AsTeSe(11-2) slab (#12), terminated by AsTeSe over AsTeSe, from the bulk band edges by HSE06 -> conduction band minimum below the vacuum level 4.3 eV
Lu1.3Bi0.7Sn2O7 (#227), substitutionally disordered alloy by r2SCAN -> average first-neighbour Lu–O interatomic distance 2.42 Å, average first-neighbour Bi–O interatomic distance 2.53 Å
K3PaSn2S6 (C2/m), Sb on Sn's site by HSE06 -> (0/+) thermodynamic transition level above the valence band edge 1.17 eV, (0/+) thermodynamic transition level below the conduction band edge 0.89 eV
ZrSi2O6 (#15), zirconium vacancy (VZr) by r2SCAN with HSE06 band edges (remark: further charges may be stable) -> (2-/-) thermodynamic transition level above the valence band edge 2.83 eV, (2-/-) thermodynamic transition level below the conduction band edge 3.96 eV, (3-/2-) thermodynamic transition level above the valence band edge 3.57 eV, (3-/2-) thermodynamic transition level below the conduction band edge 3.22 eV, (4-/3-) thermodynamic transition level above the valence band edge 4.07 eV, (4-/3-) thermodynamic transition level below the conduction band edge 2.72 eV
4H-silicon carbide, pair made of carbon on the silicon site and nitrogen at an interstitial site (C_Si–N_i) by r2SCAN (remark: C_Si–N_i(0) can rearrange into a lower defect; C_Si–N_i(-1) can rearrange into a lower defect; C_Si–N_i can rearrange into a lower defect) -> (-/0) thermodynamic transition level above the valence band edge 1.78 eV
V2O3(SeO4)2 (#15), titanium-for-vanadium substitution (Ti_V), assuming phase equilibrium with the bulk decomposition products by r2SCAN with HSE06 band edges (remark: further charges may be stable) -> formation energy (charge +3, Fermi level at VBM) -2.46 eV, formation energy (charge +2, Fermi level at VBM) -2.38 eV, formation energy (charge +1, Fermi level at VBM) -0.53 eV, formation energy (charge 0, Fermi level at VBM) 1.53 eV, formation energy (charge -1, Fermi level at VBM) 3.43 eV
titanium trialuminide (#139), isolated Au solute atom by r2SCAN (remark: it replaces Al) -> ΔH_sol at saturation 0.16 eV, volume change 1.9 Å³ per solute atom
tetradymite (Bi2Te2S), nickel-for-bismuth substitution (NiBi), at the defect's most favorable μ limit by r2SCAN+rVV10 with HSE06 band edges -> energy of defect formation with the Fermi level at the gap centre 1.29 eV